With PET-OMat-S (machine-learned potential), we obtain for ordered Ta$_{0.2}$Nb$_{0.8}$C (space group #12) a modulus of rigidity (Hill average) of 160.2 GPa, an E$_{VRH}$ of 405.9 GPa, a polycrystalline Poisson's ratio ν (Hill average) of 0.267, a longitudinal wave speed c$_{L}$ in a polycrystal of 7.511 km/s, a transverse wave speed c$_{T}$ in a polycrystalline solid of 4.236 km/s and a Θ$_{D}$ (elastic) of 623.4 K.